DFT results

Compound & System & Functional & Remark & Result \\
\hline
amorphous In-Ga-Zn oxide (In:Ga:Zn = 1:4:1) & Ga atom (bonded to 5 O; 3.89 Å from the defect) at an O vacancy holding two H (charge 0; as two H on metals; the missing O was bonded to 1 In, 1 Ga and 2 Zn; nearest metals Zn at 1.9 Å, Zn at 2.0 Å, In at 2.2 Å, Ga at 2.3 Å and Ga at 3.6 Å) & LAK on r²SCAN geometries & such values missed their lab check; a learned potential made the glass; includes a lasting rearrangement of the glass & C_Q (e²qQ/h) of ⁷¹Ga -15.8 MHz \\
amorphous Ga-Zn mixed oxide with a molar Ga-to-Zn ratio of 2:1 & Ga atom (with a share of the trapped electrons; neighbours O at 1.82, 1.88 and 1.93 Å; nearest metal Ga at 2.44 Å; 5.41 Å from the defect) at interstitial H (charge -1; as a hydroxyl; nearest metals Ga at 2.4 Å, Zn at 2.5 Å, Zn at 2.7 Å, Ga at 3.2 Å and Ga at 3.2 Å) & r2SCAN meta-GGA & such values missed their lab check; a learned potential made the glass; metals trap two of the electrons & C_Q (e²qQ/h) of ⁷¹Ga 15.7 MHz; EFG tensor asymmetry 0.88 \\
amorphous In-Ga mixed oxide with a molar In-to-Ga ratio of 1:5 & Ga atom (bonded to 4 O; 3.71 Å from the defect) (the higher in coupling of 2 such) at interstitial H (charge +1; as a hydroxyl; nearest metals Ga at 2.5 Å, Ga at 2.6 Å, In at 2.8 Å, Ga at 2.8 Å and In at 2.9 Å) & HSE06 on r²SCAN geometries & such values missed their lab check; a learned potential made the glass & C_Q (e²qQ/h) of ⁷¹Ga 8.0 MHz \\
amorphous Ga-Zn mixed oxide with a molar Ga-to-Zn ratio of 5:1 & Ga atom (bonded to 4 O; 3.96 Å from the defect) at an O vacancy with one H 2.8 Å away (charge -1; as H on metal; the missing O was bonded to 3 Ga; the metals nearest to the vacant site are Ga at 1.5 Å, Ga at 1.6 Å, Ga at 2.3 Å, Ga at 2.9 Å and Ga at 3.1 Å) & HSE06 on r²SCAN geometries & such values missed their lab check; a learned potential made the glass; metals trap two of the electrons & C_Q (e²qQ/h) of ⁷¹Ga 8.7 MHz \\